DFT results

GeSi₅ (#146), neutral V_Ge (site 2 of 2), supercell of 48 atoms | DFT-r2SCAN | computed gap between filled and empty levels: 0.000 eV
AgPtCu₁₀ (#139) | DFT-r2SCAN | density: 10.56 g/cm³ | mean distance to the nearest neighbour: 2.517 Å | lattice constant a: 3.820 Å | lattice constant c: 20.22 Å | mean distance from Ag to its 12 nearest neighbours: 2.676 Å | mean distance from Pt to its 12 nearest neighbours: 2.676 Å
Hg3Zn2Se2Te3 (Cm), (010) surface, 4.3 Å film | DFT-HSE06 | ionization potential: 5.80 eV
BaZnGa (#194) | rev-vdW-DF2 (remark: doubtful: it includes the strain energy of another functional's geometry) | energy of formation: -0.35 eV per atom
MnFe₃Co₂ (#65), (010) surface, slab thickness = 11.9 Å | DFT-PBEsol | density of states within about 0.2 eV of the Fermi level: 1.059 states/eV per atom | spin polarisation near the Fermi level: 20.16 % | largest spin moment on one atom: 2.806 μB
Zr₂MoRh (#123), Pb_Mo, 1 of 8 replaced | r2SCAN+SOC (remark: doubtful: it includes the strain energy of another functional's geometry) | substitution energy: -0.07 eV
gadolinium dicarbide (GdC₂) (#139) | DFT-PBEsol | computed band gap: 0.00 eV
LiTlZnSe₂ (#12) | DFT-PBEsol | volume: 23.1 Å³ per atom
Pt₂CuZn (#139), neutral Zn_Pt, supercell of 32 atoms | DFT-HSE06 | density of states within about 0.4 eV of the Fermi level: 0.242 states/eV per atom
ordered BaSe₀.₂S₀.₆Te₀.₂ (#44) | DFT (LDA) (remark: doubtful: it includes the strain energy of another functional's geometry) | energy of formation: -2.22 eV per atom
ZrNi₅Al₄ (#123), (110) surface, slab thickness = 4.1 Å | PET-OMat-S (machine-learned potential) | surface energy: 1.49 J/m²
pyrite-type magnesium peroxide, (110) surface, slab thickness = 6.8 Å | DFT-HSE06 | ionization potential: 6.26 eV
RuAl2 (Fddd), (001) surface, 8.8 Å film | TASK | work function: 4.24 eV
Sr2LaNbN4 (Pmn21), neutral N vacancy (site 2 of 3), 32-atom cell | DFT-r2SCAN | net spin moment of the cell: 1 μB | largest spin moment on one atom: 0.079 μB
ScHfAu₄ (#12), (010) surface, slab thickness = 8.8 Å | DFT-HSE06 | work function: 4.12 eV
ordered Ba₀.₅Ca₀.₅ZnSn (#164) | PET-MAD-S 1.6 (machine-learned potential) (remark: doubtful: it relaxed to a cell whose proportions differ from the given one's by over 8%) | bulk modulus: 41 GPa